Calculated properties

ωB97M-V/C-PCM//B3LYP-D4 with no outer waters and a literature proton hydration energy gives the aqueous equilibrium [In(C10H12N2O8)(H2O)2]⁻ ⇌ [In(C10H12N2O8)(OH)]²⁻ + H2O + H⁺ (ligand, in any protonation state: ethylenediaminetetraacetate) (remark: the same calculation in ωB97M-V/SMD missed its lab check) a pKa at 25 °C of 8.5.

PBE0-D3(BJ)/SMD//B3LYP-D4 with no outer waters and a literature proton hydration energy gives the acid dissociation C₃H₆NO₃⁻ ⇌ C₃H₅NO₃²⁻ + H⁺ in aqueous solution (ligand, in any protonation state: L-serinate) (remark: the same calculation in ωB97M-V/SMD missed its lab check; the method's mean absolute error on like measurements is 3.8 log units) a pKa at 25 °C of 26.2.